| Compound | Functional | Smallest bond length between N of the adsorbate and Ir of the surface [angstrom] | N-O bond length of the adsorbed species [angstrom] |
|---|---|---|---|
| NO adsorbed on Ir(111) | rev-vdW-DF2 | 2.07 | 1.21 |